Computed values

r2SCAN+rVV10 gives the reaction O-H* + acetone → O-(acetone·H)* on amorphous Al₂O₃ with 7.2 OH/nm² (1.11 nm² cell) (remark: one patch of a glass that a learned potential made; the slab has a lower form) a H–O separation at the saddle point for the bond that forms of 1.14 Å, a C–O separation at the saddle point for the bond that forms of 1.75 Å, an O–H separation at the saddle point for the bond that breaks of 1.29 Å and a lower limit on the imaginary-mode wavenumber at the TS of 409 1/cm.